Relaxed structures from a DFT study of these cases:
- C on O's site with added H near the interface of amorphous HfO2 on amorphous InGaZn4O7
- C on O's site near the interface of amorphous HfO2 on amorphous InGaZn4O7

They can include metastable forms and reference structures, such as a clean host or a free molecule. Learned potentials proposed many of the starting structures, and made any amorphous part.

A periodic cell (CGa11HHf40In11O156Zn44, charge +3), relaxed in r2SCAN:
264
Lattice="11 0 0 0 11 0 0 0 26.5684" pbc="T T T"
O 4.45 8.601 0.079
O 2.993 6.46 0.615
O 10.995 7.131 0.579
In 1.559 2.498 0.837
O 6.838 8.981 0.87
O 9.744 9.517 0.876
Zn 0.191 10.798 1.029
Zn 7.353 7.099 1.073
O 6.199 5.539 1.305
Zn 2.863 8.371 1.297
Zn 5.872 1.783 1.446
O 1.359 4.468 1.418
O 1.869 9.945 1.511
O 5.178 10.958 1.541
In 8.018 10.544 1.562
Zn 4.424 5.946 1.918
O 10.869 1.573 2.01
Zn 3.343 0.001 2.207
Zn 10.17 7.975 2.169
O 7.776 1.447 2.319
Zn 5.608 9.154 2.426
O 2.64 1.806 2.492
O 5.315 3.263 2.548
O 8.878 4.082 2.633
Zn 6.903 4.288 2.652
O 8.443 7.25 2.748
Ga 9.303 2.325 2.779
O 4.307 7.819 2.752
Zn 1.51 5.199 3.129
O 3.434 5.469 3.637
O 7.057 9.95 3.59
Zn 0.973 1.746 3.686
In 3.716 3.186 3.768
O 0.115 6.385 3.778
O 10.241 9.117 3.946
In 8.973 5.662 4.04
O 3.938 10.508 4.094
Zn 5.752 0.138 4.439
O 1.689 3.475 4.382
Ga 3.728 7.186 4.395
Zn 8.185 8.635 4.406
O 9.918 1.81 4.54
O 7.026 4.812 4.582
O 2.176 8.271 4.619
Ga 0.375 7.898 4.807
Zn 10.066 10.87 4.829
O 5.018 2.001 5.036
O 1.188 0.26 5.131
Ga 2.644 9.992 5.222
Zn 6.369 3.287 5.471
Zn 0.831 4.668 5.629
O 8.133 7.144 5.615
O 9.873 4.869 5.801
O 4.879 7.313 5.808
Zn 6.421 6.08 6.01
Zn 9.487 2.971 6.143
O 8.911 10.275 6.282
O 5.939 10.76 6.462
Ga 1.105 1.421 6.615
O 0.013 7.905 6.612
O 1.981 5.836 6.747
Zn 4.621 1.267 6.773
O 7.71 2.312 6.799
O 5.314 4.492 6.849
Zn 5.178 8.926 6.888
Ga 7.645 0.381 7.018
O 0.41 3.066 6.982
O 3.089 9.414 6.965
In 9.342 6.488 7.188
O 2.771 1.124 7.355
Zn 3.747 5.388 7.454
Zn 10.31 9.527 7.567
O 10.919 0.504 7.731
Zn 1.889 7.691 7.672
O 7.568 5.468 7.998
Zn 1.065 4.625 8.133
In 6.521 3.607 8.418
O 5.154 2.004 8.519
O 6.133 8.306 8.488
Ga 2.497 10.528 8.464
O 10.518 5.549 8.701
O 1.117 9.269 8.839
O 7.609 0.138 8.857
O 2.739 4.163 8.944
O 9.295 8.11 8.885
O 3.4 6.994 8.975
Zn 3.277 2.333 9.217
Ga 0.147 1.321 9.353
O 4.061 10.385 9.497
Zn 5.686 0.484 9.561
In 6.653 6.421 9.589
O 1.904 0.885 9.818
Zn 4.492 8.461 9.795
In 7.568 9.241 9.841
O 5.349 4.827 10.033
Ga 10.055 6.698 10.032
H 0.757 3.938 10.125
C 10.989 3.152 10.202
O 7.286 2.972 10.431
O 10.064 0.345 10.519
In 3.296 5.504 10.495
Zn 8.072 1.184 10.658
In 10.997 9.37 10.674
O 8.505 6.025 10.871
O 6.249 7.883 11.012
O 3.906 2.14 11.145
O 10.173 3.326 11.119
O 0.434 7.294 11.081
O 6.615 10.873 11.216
Zn 5.502 3.319 11.399
O 8.975 8.879 11.434
In 3.293 0.018 11.528
Zn 8.353 4.199 11.523
O 3.946 8.979 11.735
O 1.954 4.663 12.011
O 1.462 9.99 12.035
Zn 2.25 8.08 12.137
Zn 10.472 1.299 12.222
Zn 2.462 2.805 12.258
O 3.892 6.448 12.282
Zn 8.32 7.262 12.471
Ga 5.134 7.8 12.629
O 8.661 1.234 12.651
Zn 8.577 10.222 12.703
O 1.05 1.681 13.045
Zn 0.56 5.639 13.05
Zn 6.162 0.126 13.125
O 5.142 3.956 13.215
O 4.244 0.492 13.411
O 8.268 4.116 13.441
O 6.642 7.029 13.479
Zn 3.457 5.045 13.614
O 9.713 6.595 13.725
O 1.509 7.285 13.693
Zn 6.521 5.052 13.92
O 10.188 9.923 13.908
Zn 1.041 10.753 13.881
O 6.552 1.814 14.115
O 7.269 9.777 14.139
Ga 8.284 2.379 14.201
O 2.889 3.024 14.231
Zn 10.786 8.108 14.352
O 10.968 4.295 14.506
O 4.604 8.304 14.536
Hf 4.758 2.323 14.778
Hf 1.045 2.645 15.013
O 2.231 9.708 14.986
Zn 4.125 10.246 14.958
O 9.606 1.611 15.29
Hf 9.306 5.226 15.267
O 3.087 5.713 15.424
Hf 2.6 7.675 15.429
Hf 6.561 7.813 15.522
Hf 8.866 10.276 15.502
O 7.302 5.844 15.587
O 1.09 0.822 15.699
O 8.504 8.319 16.03
O 4.714 0.775 16.145
O 8.215 3.632 16.056
O 5.06 3.811 16.073
O 0.703 7.725 16.13
O 7.618 0.513 16.481
O 1.864 3.314 16.744
O 10.399 9.866 16.683
O 5.425 6.669 16.93
O 5.902 9.197 16.901
O 9.774 5.952 17.042
Hf 1.435 10.285 17.003
Hf 3.371 4.682 17.179
O 3.007 8.813 17.156
Hf 8.826 2.058 17.311
Hf 6.654 4.734 17.37
Hf 10.262 7.898 17.552
Hf 5.926 0.146 17.667
O 10.28 3.478 18.059
O 2.09 0.721 18.172
Hf 4.557 7.985 18.177
O 10.304 0.96 18.276
O 7.351 3.009 18.33
O 3.019 6.325 18.314
Hf 0.984 2.309 18.504
O 4.946 4.38 18.492
O 7.717 5.873 18.704
O 0.572 9.226 18.699
O 7.638 0.461 18.92
O 8.836 8.693 18.873
O 4.851 9.94 18.965
O 2.371 3.877 19.128
O 0.19 6.635 19.115
O 5.207 1.563 19.198
Hf 9.591 5.105 19.169
Hf 9.406 10.623 19.608
O 5.672 7.448 19.817
Hf 4.261 3.307 20.077
Hf 1.832 5.698 20.087
Hf 7.716 7.712 20.262
Hf 7.275 2.069 20.355
O 8.699 3.681 20.424
O 0.693 2.065 20.495
Hf 1.226 8.934 20.534
Hf 4.458 0.058 20.559
O 2.5 10.438 20.642
O 10.982 4.691 20.748
O 2.759 7.572 20.665
O 9.05 1.178 20.842
O 9.013 6.421 20.913
O 5.95 3.5 21.096
O 10.923 10.43 21.056
O 3.431 1.769 21.164
O 3.543 4.96 21.203
O 8.401 9.553 21.246
O 6.259 0.558 21.414
Hf 10.084 2.785 21.582
Hf 4.746 7.42 21.679
Hf 1.664 0.874 21.878
O 4.791 9.488 21.855
O 0.008 7.971 22.037
O 6.779 8.003 22.135
O 1.426 5.907 22.323
Hf 10.218 5.924 22.475
O 5.768 5.922 22.628
O 7.85 2.556 22.66
Hf 6.672 10.047 22.693
O 1.695 3.115 22.874
Hf 9.979 9.901 22.878
O 10.884 1.163 22.975
Hf 6.557 4.108 22.988
O 1.593 9.694 22.974
Hf 2.902 4.573 23.125
O 10.317 3.969 23.227
O 8.298 5.508 23.425
O 3.626 7.385 23.366
Hf 1.583 7.671 23.471
O 8.348 10.91 23.544
O 4.631 3.489 23.616
O 2.518 0.925 23.754
O 8.906 8.284 23.77
Hf 7.163 7.108 24.087
O 5.759 0.61 24.217
Hf 0.5 2.486 24.534
O 10.991 6.73 24.496
O 6.127 8.921 24.475
Hf 7.774 1.52 24.64
Hf 4.116 1.874 24.849
O 2.474 5.698 24.79
O 10.81 9.721 24.778
Zn 9.138 4.182 24.922
O 7.208 3.591 24.971
Hf 1.889 10.427 24.982
O 9.553 2.106 25.141
O 5.661 6.113 25.233
O 2.166 8.413 25.296
Hf 3.969 7.14 25.428
O 2.403 2.943 25.512
O 10.978 4.142 25.74
Hf 9.891 8.12 25.655
O 3.697 0.034 25.798
O 8.237 7.01 25.897
O 0.875 0.897 26.039
Hf 5.596 10.19 26.037
O 7.299 0.408 26.305
Zn 5.94 4.396 26.264
O 5.129 2.609 26.386
Hf 1.115 5.664 26.367

A periodic cell (CGa11HHf40In11O156Zn44, charge +3), relaxed in r2SCAN:
264
Lattice="11 0 0 0 11 0 0 0 26.5684" pbc="T T T"
O 4.445 8.598 0.067
O 2.992 6.458 0.609
O 10.993 7.124 0.563
In 1.539 2.504 0.848
O 6.827 8.983 0.868
O 9.744 9.505 0.88
Zn 0.18 10.798 1.033
Zn 7.343 7.102 1.068
O 6.189 5.541 1.304
Zn 2.864 8.372 1.29
O 1.353 4.476 1.434
Zn 5.867 1.786 1.451
O 1.871 9.949 1.481
O 5.168 10.963 1.529
In 8.016 10.539 1.56
Zn 4.413 5.946 1.921
O 10.861 1.574 2.016
Zn 3.334 0.011 2.199
Zn 10.181 7.955 2.173
O 7.771 1.447 2.308
Zn 5.597 9.165 2.424
O 2.625 1.812 2.503
O 5.305 3.267 2.551
O 8.863 4.084 2.631
Zn 6.889 4.297 2.658
O 8.434 7.259 2.736
O 4.297 7.826 2.746
Ga 9.293 2.328 2.777
Zn 1.489 5.21 3.153
O 3.425 5.483 3.649
O 7.044 9.96 3.583
Zn 0.964 1.758 3.704
O 0.096 6.436 3.731
In 3.704 3.198 3.771
In 8.967 5.671 4.026
O 10.242 9.134 3.953
O 3.933 10.501 4.078
Zn 5.739 0.143 4.444
O 1.679 3.495 4.389
Ga 3.738 7.203 4.398
Zn 8.181 8.652 4.397
O 9.914 1.817 4.537
O 7.018 4.818 4.592
O 2.175 8.27 4.655
Ga 0.367 7.91 4.814
Zn 10.062 10.882 4.827
O 4.995 2.007 5.038
O 1.2 0.274 5.144
Ga 2.652 10.001 5.227
Zn 6.352 3.29 5.47
O 8.138 7.15 5.588
Zn 0.853 4.634 5.697
O 9.89 4.867 5.777
O 4.901 7.346 5.8
Zn 6.408 6.083 6.02
Zn 9.477 2.975 6.141
O 8.873 10.282 6.252
O 5.929 10.785 6.463
O 0.001 7.89 6.624
Ga 1.094 1.395 6.657
Zn 4.619 1.292 6.788
O 7.695 2.336 6.784
O 5.266 4.483 6.848
O 1.937 5.815 6.846
Zn 5.213 8.938 6.906
Ga 7.633 0.404 7.012
O 0.382 3.032 7
O 3.122 9.435 6.967
In 9.327 6.464 7.152
O 2.77 1.139 7.395
Zn 3.706 5.343 7.499
Zn 10.23 9.481 7.537
O 10.939 0.38 7.714
Zn 1.921 7.691 7.694
O 7.503 5.534 7.952
Zn 0.981 4.559 8.237
In 6.502 3.65 8.421
O 5.149 2.031 8.531
O 6.165 8.399 8.536
Ga 2.546 10.522 8.47
O 10.382 5.437 8.708
O 7.638 0.19 8.848
O 9.29 8.105 8.88
O 1.228 9.223 8.897
O 2.663 4.178 9.027
O 3.448 7.044 9
Zn 3.267 2.36 9.219
Ga 0.11 0.929 9.44
O 4.086 10.453 9.528
Zn 5.746 0.519 9.564
In 6.613 6.481 9.577
O 1.876 0.936 9.846
O 10.078 2.529 9.843
Zn 4.543 8.528 9.823
In 7.669 9.317 9.94
O 5.302 4.887 10.013
Ga 9.913 6.645 9.985
O 7.262 3.078 10.42
H 0.402 3.884 10.488
In 3.279 5.572 10.513
O 10.012 10.954 10.478
Zn 8.125 1.327 10.617
C 10.376 3.485 10.609
In 0.137 9.146 10.722
O 8.406 6.055 10.888
O 0.366 7.059 11.022
O 6.325 7.931 11.04
O 3.914 2.19 11.141
O 6.737 10.952 11.215
Zn 5.525 3.38 11.389
In 3.346 0.098 11.534
Zn 8.545 4.201 11.463
O 9.044 8.852 11.551
O 4.143 9.111 11.788
O 1.561 9.971 12.032
O 1.976 4.713 12.067
Zn 2.451 2.825 12.229
O 3.918 6.538 12.287
Zn 2.547 8.28 12.432
Zn 9.238 10.629 12.386
O 8.889 1.542 12.532
Zn 8.337 7.329 12.523
Ga 5.243 7.826 12.638
Zn 10.384 2.746 12.732
Zn 0.561 5.943 12.707
O 0.985 1.753 12.959
Zn 6.267 10.958 13.114
O 5.137 3.97 13.21
O 4.309 0.488 13.409
O 8.227 4.127 13.399
O 6.674 7 13.508
Zn 3.471 5.082 13.596
O 9.817 6.54 13.703
O 1.533 7.354 13.695
Zn 1.002 10.849 13.795
Zn 6.517 5.056 13.901
O 10.222 9.923 13.898
O 6.567 1.726 14.016
Ga 8.22 2.39 14.25
O 2.958 2.983 14.212
O 7.199 9.641 14.233
O 10.769 3.949 14.346
Zn 10.794 8.123 14.4
O 4.578 8.287 14.548
Hf 4.811 2.283 14.743
Zn 4.107 10.244 14.937
Hf 1.182 2.653 15.041
O 2.2 9.716 14.956
Hf 9.296 5.184 15.217
O 9.449 1.405 15.275
O 3.052 5.695 15.406
Hf 8.799 10.265 15.412
Hf 2.616 7.676 15.472
Hf 6.582 7.816 15.53
O 1.066 0.835 15.631
O 7.335 5.806 15.593
O 8.219 3.539 15.985
O 8.529 8.247 16.036
O 4.705 0.762 16.14
O 5.09 3.785 16.059
O 0.714 7.739 16.151
O 7.543 0.434 16.494
O 10.352 9.847 16.628
O 1.877 3.353 16.764
O 5.39 6.626 16.912
O 5.895 9.148 16.942
O 9.83 5.895 16.968
Hf 1.377 10.268 16.956
Hf 3.409 4.697 17.176
O 2.998 8.832 17.162
Hf 8.794 1.96 17.298
Hf 6.655 4.703 17.354
Hf 10.206 7.886 17.51
Hf 5.892 0.122 17.673
O 10.265 3.433 18.032
O 2.042 0.719 18.109
Hf 4.555 7.967 18.18
O 10.297 0.926 18.266
O 7.356 2.995 18.303
O 3.01 6.327 18.29
Hf 0.964 2.305 18.52
O 4.96 4.37 18.498
O 7.751 5.865 18.656
O 0.517 9.228 18.676
O 7.644 0.472 18.905
O 8.815 8.684 18.865
O 4.834 9.916 18.986
O 2.376 3.87 19.136
Hf 9.601 5.073 19.142
O 0.176 6.612 19.093
O 5.196 1.55 19.199
Hf 9.404 10.6 19.604
O 5.676 7.418 19.809
Hf 4.253 3.296 20.081
Hf 1.817 5.689 20.081
Hf 7.275 2.06 20.345
Hf 7.717 7.696 20.26
O 8.699 3.666 20.406
O 0.686 2.047 20.497
Hf 1.213 8.927 20.496
Hf 4.452 0.045 20.569
O 2.751 7.569 20.641
O 2.486 10.433 20.62
O 10.983 4.669 20.733
O 9.046 1.162 20.837
O 9.008 6.399 20.903
O 5.948 3.487 21.095
O 10.922 10.421 21.051
O 3.425 1.757 21.172
O 3.548 4.969 21.193
O 8.4 9.537 21.241
O 6.262 0.545 21.406
Hf 10.071 2.772 21.585
Hf 4.741 7.405 21.669
Hf 1.656 0.853 21.883
O 4.781 9.477 21.861
O 0.008 7.973 22.018
O 6.771 7.993 22.127
O 1.42 5.907 22.307
Hf 10.215 5.918 22.469
O 7.86 2.555 22.65
O 5.765 5.911 22.623
Hf 6.671 10.036 22.69
O 1.7 3.126 22.88
Hf 9.976 9.893 22.873
O 10.878 1.161 22.969
Hf 6.557 4.099 22.985
O 1.592 9.706 22.976
Hf 2.907 4.584 23.117
O 10.317 3.968 23.219
O 8.294 5.501 23.422
O 3.616 7.364 23.351
Hf 1.576 7.677 23.456
O 8.344 10.904 23.535
O 4.628 3.486 23.614
O 2.487 0.939 23.77
O 8.903 8.277 23.759
Hf 7.159 7.101 24.083
O 5.757 0.61 24.213
Hf 0.512 2.478 24.532
O 10.986 6.729 24.478
O 6.126 8.916 24.469
Hf 7.774 1.512 24.637
O 2.47 5.69 24.788
O 10.804 9.715 24.774
Hf 4.109 1.878 24.855
Zn 9.141 4.17 24.914
O 7.206 3.582 24.965
Hf 1.883 10.425 24.995
O 9.556 2.102 25.129
O 5.657 6.108 25.227
O 2.164 8.407 25.283
Hf 3.963 7.135 25.421
O 2.403 2.939 25.533
O 10.981 4.132 25.739
Hf 9.888 8.113 25.651
O 3.696 0.031 25.788
O 8.229 7.01 25.892
O 0.865 0.895 26.044
Hf 5.595 10.189 26.032
O 7.306 0.397 26.296
Zn 5.941 4.395 26.261
O 5.132 2.607 26.386
Hf 1.117 5.655 26.368

A periodic cell (CGa11HHf40In11O156Zn44, charge +3), relaxed in r2SCAN:
264
Lattice="11 0 0 0 11 0 0 0 26.5684" pbc="T T T"
O 4.436 8.615 0.052
O 2.97 6.487 0.596
O 10.973 7.14 0.566
In 1.552 2.522 0.826
O 6.824 9.008 0.869
O 9.734 9.532 0.864
Zn 0.174 10.823 1.023
Zn 7.341 7.133 1.086
O 6.185 5.569 1.301
Zn 2.839 8.413 1.254
Zn 5.893 1.806 1.416
O 1.351 4.494 1.407
O 1.855 9.982 1.511
O 5.166 10.992 1.528
In 8.017 10.571 1.552
Zn 4.418 6.024 1.884
O 10.884 1.606 2
Zn 3.331 0.043 2.191
Zn 10.159 7.983 2.155
O 7.808 1.487 2.294
Zn 5.599 9.209 2.43
O 2.641 1.854 2.487
O 5.387 3.251 2.587
O 8.901 4.154 2.642
Zn 6.929 4.348 2.642
Ga 9.323 2.393 2.735
O 4.276 7.89 2.71
O 8.423 7.299 2.78
Zn 1.502 5.263 3.106
O 3.446 5.533 3.605
O 7.049 10.008 3.577
Zn 0.986 1.836 3.704
In 3.724 3.255 3.722
O 0.12 6.501 3.709
O 10.238 9.208 3.898
In 9.01 5.727 4.073
O 3.951 10.596 4.079
O 1.7 3.575 4.336
Zn 5.757 0.246 4.396
Ga 3.72 7.253 4.356
Zn 8.193 8.709 4.413
O 9.958 1.915 4.497
O 7.047 4.903 4.567
O 2.195 8.348 4.64
Zn 10.097 10.978 4.705
Ga 0.384 8.004 4.754
O 4.989 2.123 5.077
O 1.224 0.317 5.172
Ga 2.696 10.059 5.24
Zn 6.353 3.403 5.473
Zn 0.883 4.723 5.648
O 8.166 7.234 5.682
O 4.937 7.437 5.697
O 9.932 4.986 5.841
Zn 6.438 6.221 5.913
Zn 9.525 3.072 6.094
O 8.898 10.458 6.137
O 5.965 10.859 6.405
O 0.02 8.04 6.555
Ga 1.133 1.399 6.7
O 2.053 5.846 6.73
Zn 4.622 1.315 6.778
O 7.736 2.436 6.756
Zn 5.299 9.01 6.783
O 0.442 3.064 6.902
O 5.466 4.691 6.935
Ga 7.648 0.511 6.962
O 3.238 9.499 6.955
In 9.416 6.65 7.282
Zn 10.179 9.671 7.422
O 2.805 1.139 7.467
Zn 3.781 5.403 7.498
Zn 1.809 7.625 7.619
O 10.99 0.483 7.848
Zn 1.074 4.457 8.177
O 7.879 5.41 8.237
In 6.635 3.638 8.412
O 6.29 8.286 8.356
O 5.223 2.045 8.51
Ga 2.615 10.46 8.511
O 10.845 5.865 8.629
O 7.63 0.239 8.777
O 9.375 8.508 8.81
O 1.332 9.138 8.869
O 2.795 4.161 8.966
O 3.415 6.934 8.988
Zn 3.329 2.336 9.232
Zn 4.626 8.352 9.511
Zn 5.73 0.524 9.581
Ga 0.242 1.1 9.56
In 6.798 6.443 9.636
O 4.148 10.256 9.631
O 10.983 3.072 9.762
In 7.64 9.328 9.814
O 2.003 0.825 9.906
O 5.463 4.863 10.121
H 1.135 6.986 10.149
Ga 10.272 5.689 10.339
O 7.361 2.972 10.409
In 10.879 9.117 10.399
In 3.436 5.456 10.535
O 10.045 0.205 10.565
Zn 8.201 1.219 10.612
C 10.601 3.703 10.805
O 0.558 7.054 10.934
O 6.114 7.966 10.887
O 8.551 6.001 10.999
O 4.001 2.113 11.102
O 6.805 10.919 11.135
Zn 5.548 3.255 11.404
O 9.014 8.886 11.512
Zn 8.187 4.185 11.623
In 3.337 10.99 11.566
O 1.553 9.741 11.86
O 2.12 4.612 12.063
O 3.78 6.832 12.159
Zn 2.253 8.044 12.29
Zn 10.403 2.546 12.415
Zn 2.589 2.653 12.389
Zn 9.29 10.576 12.447
O 8.835 1.453 12.633
Zn 8.415 7.364 12.579
Ga 5.239 7.923 12.645
O 4.695 9.69 12.594
O 0.965 1.666 13.012
Zn 6.352 10.801 13.034
O 5.082 4.005 13.167
Zn 0.705 5.454 13.269
O 6.664 6.999 13.415
O 3.655 0.864 13.495
O 8.142 4.054 13.489
Zn 3.453 5.057 13.641
Zn 1.08 10.765 13.74
O 9.75 6.513 13.77
O 1.473 7.144 13.771
O 6.435 1.633 13.9
Zn 6.437 5.07 13.944
O 10.271 9.868 13.942
O 7.274 9.575 14.249
Ga 8.135 2.284 14.273
O 2.827 3.155 14.344
O 10.818 4.046 14.325
Zn 10.802 8.045 14.438
Zn 4.078 10.209 14.629
Hf 4.684 2.205 14.73
O 4.602 8.143 14.698
O 2.214 9.592 14.847
Hf 1.051 2.55 15.045
O 9.509 1.474 15.31
Hf 9.232 5.141 15.252
O 3.057 5.681 15.433
Hf 8.842 10.238 15.447
Hf 2.657 7.66 15.496
Hf 6.578 7.809 15.547
O 1.107 0.72 15.634
O 7.288 5.807 15.576
O 8.128 3.514 16.011
O 4.707 0.646 16.054
O 5.021 3.739 16.054
O 8.557 8.236 16.062
O 0.727 7.801 16.207
O 7.534 0.455 16.428
O 10.332 9.864 16.713
O 1.771 3.28 16.777
O 9.805 5.88 16.968
O 5.423 6.597 16.97
O 5.965 9.105 17.003
Hf 1.387 10.203 16.965
Hf 3.338 4.614 17.161
O 3.01 8.814 17.177
Hf 8.751 1.956 17.335
Hf 6.594 4.694 17.363
Hf 10.198 7.866 17.533
Hf 5.877 0.083 17.632
O 10.218 3.422 18.04
O 2.005 0.666 18.137
Hf 4.554 7.934 18.196
O 10.264 0.933 18.295
O 7.318 2.997 18.337
O 2.982 6.278 18.272
Hf 0.928 2.262 18.52
O 4.906 4.338 18.486
O 7.726 5.842 18.659
O 0.513 9.201 18.712
O 7.638 0.471 18.86
O 8.806 8.668 18.887
O 4.815 9.902 18.973
O 2.341 3.837 19.133
Hf 9.568 5.051 19.147
O 0.149 6.575 19.092
O 5.173 1.529 19.18
Hf 9.392 10.584 19.603
O 5.662 7.399 19.827
Hf 4.225 3.278 20.079
Hf 1.804 5.672 20.057
Hf 7.246 2.05 20.337
Hf 7.698 7.685 20.267
O 8.668 3.656 20.425
O 0.656 2.037 20.509
Hf 1.208 8.921 20.524
Hf 4.436 0.035 20.55
O 2.747 7.551 20.619
O 2.475 10.426 20.636
O 10.954 4.655 20.746
O 9.011 1.147 20.838
O 8.985 6.386 20.907
O 5.923 3.476 21.092
O 10.9 10.416 21.055
O 3.405 1.746 21.163
O 3.514 4.94 21.193
O 8.371 9.535 21.247
O 6.242 0.538 21.398
Hf 10.042 2.756 21.589
Hf 4.72 7.406 21.677
Hf 1.64 0.853 21.883
O 4.776 9.472 21.851
O 10.983 7.962 22.03
O 6.757 7.982 22.137
O 1.402 5.905 22.308
Hf 10.203 5.9 22.454
O 5.732 5.909 22.633
O 7.836 2.55 22.661
Hf 6.663 10.028 22.679
O 1.667 3.106 22.87
Hf 9.96 9.901 22.878
O 10.859 1.144 22.986
Hf 6.531 4.099 22.977
O 1.566 9.694 22.971
Hf 2.872 4.564 23.114
O 10.289 3.955 23.226
O 8.275 5.504 23.425
O 3.592 7.4 23.354
Hf 1.546 7.668 23.47
O 8.324 10.907 23.54
O 4.605 3.486 23.605
O 2.51 0.92 23.749
O 8.879 8.29 23.773
Hf 7.145 7.104 24.091
O 5.736 0.625 24.223
Hf 0.471 2.491 24.532
O 10.962 6.727 24.491
O 6.115 8.928 24.468
Hf 7.755 1.523 24.627
Hf 4.094 1.881 24.85
O 2.449 5.708 24.773
O 10.791 9.723 24.774
Zn 9.11 4.187 24.919
O 7.174 3.59 24.965
Hf 1.868 10.434 24.978
O 9.527 2.112 25.148
O 5.637 6.122 25.233
O 2.138 8.419 25.294
Hf 3.947 7.153 25.409
O 2.376 2.957 25.496
Hf 9.867 8.126 25.65
O 10.952 4.149 25.739
O 3.674 0.044 25.802
O 8.213 7.016 25.905
O 0.858 0.908 26.029
Hf 5.58 10.205 26.027
O 7.274 0.436 26.308
Zn 5.913 4.413 26.258
O 5.08 2.643 26.398
Hf 1.092 5.676 26.35
